DFT results

Calculations on Al2GeO5 (I4_1/amd, tetragonal) with DFT (r2SCAN) yield a net magnetic moment of 0.00 μB per atom. With r2SCAN+rVV10, we obtain for SrZnOSe (P6_3mc, hexagonal) a net magnetic moment of 0.00 μB per atom.